Simulation summary

formula	system	theory	remark	result
Pca21-phase ZrO₂ in which Ce fills adjacent cation planes normal to b in turn, on 12.5% of the cation sites	Zr₂₈Ce₄O₆₄ cell at its equilibrium lattice parameters	HSE06 hybrid DFT	not checked against measurements	calculated band gap E_g (counting any defect levels) 4.02 eV
polar orthorhombic (Pca21) ZrO₂ with Lu on 3.12% of the cation sites and Ta on 3.12% of the cation sites	cell relaxed to zero stress, single Zr₃₀LuTaO₆₄ SQS, all units switched together via the tetragonal structure	HSE06 on r2SCAN+rVV10 geometries	-	calculated band gap E_g (at the transition state) 5.49 eV
La,Ce-codoped polar orthorhombic (Pca2_1) ZrO₂ with La on 6.25% and Ce on 3.12% of the cation sites and compensating vacancies on 1.56% of the O sites	zero stress, single Zr₂₉La₂CeO₆₃ SQS, lowest-energy unconstrained switching path found, 32 f.u. reversed	HSE06 on r2SCAN+rVV10 geometries	the saddle is unconfirmed	calculated band gap E_g (at the transition state) 4.08 eV
tetragonal (P42/nmc) ZrO₂ co-doped with Al on 6.25% and Sc on 6.25% of the cation sites, with compensating vacancies on 3.12% of the O sites	fully relaxed, single Zr₂₈Al₂Sc₂O₆₂ SQS	HSE06 on r2SCAN+rVV10 geometries	not checked against measurements; the tetragonal cell is distorted, and is tetragonal only on average	calculated band gap E_g (counting any defect levels) 5.44 eV
8-formula-unit cell of α-PbO₂-phase TiO₂ containing 1 Sr and 2 Ta in place of Ti atoms	stress-free C2 structure, lowest-energy arrangement identified	HSE06 on r2SCAN+rVV10 geometries	not checked against measurements; the α-PbO2-type cell is partly reconstructed; the α-PbO2-type cell's phonons weren't tested	calculated band gap E_g 4.17 eV
(10-10)-oriented 180° domain wall in BeO with the wurtzite structure	zigzag-type domain wall, IDB* configuration, strained biaxially by +2% transverse to the polar axis	r2SCAN+rVV10	not checked against measurements; small changes of the gap are unreliable	calculated band gap E_g (of a single domain, on the supercell's k-mesh) 8.10 eV; calculated band gap E_g (with the walls, on the supercell's k-mesh) 8.00 eV; valence-band offset relative to a single domain 0.06 eV; CBM shift with respect to the single domain -0.04 eV
polar orthorhombic (Pca21) ZrO2 with Sc on 6.25% of the cation sites and compensating vacancies on 1.56% of the O sites	(111) film at -3% biaxial strain, one quasi-random Zr30Sc2O63 cell	HSE06 on r2SCAN+rVV10 geometries	not checked against measurements	calculated band gap E_g (counting any defect levels) 4.87 eV
antipolar Pbca phase of Hf₀.₅Zr₀.₅O₂ with Be substituted on 9.38% of the cation sites and 4.69% of the O sites vacant for charge compensation	fully relaxed, single Zr₁₅Hf₁₄Be₃O₆₁ SQS	HSE06 on r2SCAN+rVV10 geometries	not checked against measurements	calculated band gap E_g (counting any defect levels) 5.37 eV
V-substituted orthorhombic Pca2_1 HfO₂ (V on 12.5% of cation sites) compensated by vacancies on 3.12% of cation sites	fully relaxed, single Hf₂₇V₄O₆₄ SQS	HSE06 hybrid DFT	not checked against measurements	calculated band gap E_g (counting any defect levels) 3.71 eV
polar orthorhombic (Pca21) Hf0.5Zr0.5O2 with Ti on 6.25% of the cation sites	clamped to the polar phase's (001) plane at -1% biaxial strain, in its own lowest orientation, one quasi-random Hf15Zr15Ti2O64 cell	r2SCAN meta-GGA	not checked against measurements	calculated band gap E_g (counting any defect levels) 3.41 eV
monolayer SnSe in the SnS structure	under +1% biaxial strain, relaxed from a polar initial structure	PBEsol with spin-orbit coupling	not checked against measurements	calculated band gap E_g 0.70 eV
wurtzite AlN with Y on 16.7% of the cation sites	(0001) film at -3% biaxial strain, one quasi-random Al40Y8N48 cell	r2SCAN meta-GGA	the same calculation in HSE06 missed its lab check	calculated band gap E_g (counting any defect levels) 3.96 eV
(Ga, Ta) co-doped rutile TiO₂ with 1 Ga and 1 Ta on Ti sites in 16 formula units	lowest arrangement found, stress-free, space group Fmmm	DFT-LDA	not checked against measurements	calculated band gap E_g 1.87 eV
ZB Al₀.₈₃Sc₀.₁₇N containing 2.08% gadolinium (cation basis)	fully relaxed, single Al₃₉Sc₈GdN₄₈ SQS	DFT-LDA	the same calculation in HSE06 missed its lab check; 4f levels left out	calculated band gap E_g (counting any defect levels) 2.77 eV
(21-30)-oriented 180° domain wall in ZnSe with the wurtzite structure	an IDB* broken by a kink at every 2.5 cells, which steps forward by shifting these kinks along, with both directions across the polar axis strained by -3%	HSE06 on r2SCAN+rVV10 geometries	not checked against measurements; small changes of the gap are unreliable	calculated band gap E_g (of a single domain, on the supercell's k-mesh) 2.36 eV; calculated band gap E_g (with the walls, on the supercell's k-mesh) 2.43 eV; valence-band offset relative to a single domain -0.01 eV; CBM shift with respect to the single domain 0.06 eV
4-layer-thick WS₂ nanosheet with an AbA BcB CaC AcA stacking pattern	stacking listed bottom to top, anions in uppercase	rev-vdW-DF2 with spin-orbit coupling	not checked against measurements	calculated band gap E_g 0.99 eV
HfO₂ (Pca2₁)	(011) film, ε_biax = -2%, homogeneous ferroelectric switching, oxygen-crossing path, Pbcm intermediate structure	HSE06 on r2SCAN+rVV10 geometries	-	calculated band gap E_g (at the transition state) 6.00 eV
silicon-doped o-HfO₂ (Pbcn), dopant content 6.25% of cation sites	Hf₃₀Si₂O₆₄ SQS supercell, one configuration, matched to the polar phase's (001) plane at 0% biaxial strain, own lowest-energy orientation	GGA-PBEsol	not checked against measurements	calculated band gap E_g (counting any defect levels) 4.16 eV
Ga,F-codoped polar orthorhombic ZrO₂ (Pca2₁) with Ga on 12.5% of cation sites and F on 6.25% of anion sites	fully relaxed, single Zr₂₈Ga₄O₆₀F₄ SQS	HSE06 on r2SCAN+rVV10 geometries	not checked against measurements	calculated band gap E_g (counting any defect levels) 5.55 eV
wurtzite GaN with Sc on 8.33% of the cation sites	(0001) film at -1% biaxial strain, one quasi-random Ga44Sc4N48 cell	GGA-PBEsol	the same calculation in HSE06 missed its lab check	calculated band gap E_g (counting any defect levels) 2.15 eV
wurtzite AlN with 25% Zn and 12.5% V on the cation sublattice	fully relaxed, one Al₃₀Zn₁₂V₆N₄₈ SQS, uniform switching through the layered hexagonal (P6_3/mmc) structure	HSE06 on r2SCAN+rVV10 geometries	-	calculated band gap E_g (at the transition state) 1.02 eV
TiO₂ in its rutile form	(101) epilayer with -1% biaxial strain, sp. gr. P21/c	r2SCAN+rVV10	not checked against measurements	calculated band gap E_g 2.22 eV
polar orthorhombic (Pca21) ZrO2 with Sn on 12.5% of the cation sites	stress-free, one quasi-random Zr28Sn4O64 cell	HSE06 hybrid DFT	not checked against measurements	calculated band gap E_g (counting any defect levels) 5.46 eV
polar orthorhombic Hf₀.₅Zr₀.₅O₂ with Ge substituting for 6.25% of the cations	(111) film, in-plane biaxial strain -2%, a single quasi-random Hf₁₅Zr₁₅Ge₂O₆₄ configuration, best (lowest) unconstrained path found for reversing P in 32 f.u.	HSE06 on r2SCAN+rVV10 geometries	-	calculated band gap E_g (at the transition state) 5.57 eV
polar orthorhombic (Pca21) ZrO2 with Be on 3.12% of the cation sites and compensating vacancies on 1.56% of the O sites	stress-free, one quasi-random Zr31BeO63 cell, uniform polarization reversal with oxygen crossing the cation planes, through Pbcm	HSE06 on r2SCAN+rVV10 geometries	-	calculated band gap E_g (at the transition state) 4.61 eV
tetragonal Hf₀.₂₅Zr₀.₇₅O₂ (P42/nmc) whose O sites are 1.56% vacant, uncompensated	fully relaxed, single Zr₂₄Hf₈O₆₃ SQS	DFT-LDA	not checked against measurements	calculated band gap E_g (counting any defect levels) 1.14 eV
polar Pca2₁ phase of HfO₂ with 18.8 cat.% Sb and compensating vacancies on 4.69% of O sites	zero stress, single Hf₂₆Sb₆O₆₁ SQS, lowest-energy unconstrained switching path found, 32 f.u. reversed	HSE06 on r2SCAN+rVV10 geometries	-	calculated band gap E_g (at the transition state) 3.57 eV
tetragonal (P42/nmc) Hf0.5Zr0.5O2 with C on 3.12% of the cation sites	stress-free, one quasi-random Zr16Hf15CO64 cell	HSE06 on r2SCAN+rVV10 geometries	not checked against measurements; the tetragonal cell is distorted, and is tetragonal only on average	calculated band gap E_g (counting any defect levels) 5.79 eV
SrTiO₃–CaHfO₃ perovskite superlattice with (111) orientation	3 and 1 cation planes in turn, stress-free, space group R3	HSE06 on r2SCAN+rVV10 geometries	not checked against measurements	calculated band gap E_g 4.14 eV
4-layer stack of H-MoTe2 in AbA BcB CaC BcB stacking	stacking listed bottom to top, anions in uppercase	rev-vdW-DF2 with spin-orbit coupling	not checked against measurements	calculated band gap E_g 0.78 eV
antipolar Pbca phase of HfO₂ with Ba substituted on 3.12% of the cation sites and 1.56% of the O sites vacant for charge compensation	Hf₃₁BaO₆₃ SQS supercell, one configuration, matched to the polar phase's (001) plane at +2% biaxial strain, own lowest-energy orientation	HSE06 on r2SCAN+rVV10 geometries	not checked against measurements	calculated band gap E_g (counting any defect levels) 5.77 eV
polar Pca2₁ phase of Hf₀.₅Zr₀.₅O₂ with 6.25 cat.% La and compensating vacancies on 1.56% of O sites	zero stress, single Hf₁₅Zr₁₅La₂O₆₃ SQS, lowest-energy unconstrained switching path found, 32 f.u. reversed	HSE06 on r2SCAN+rVV10 geometries	-	calculated band gap E_g (at the transition state) 5.20 eV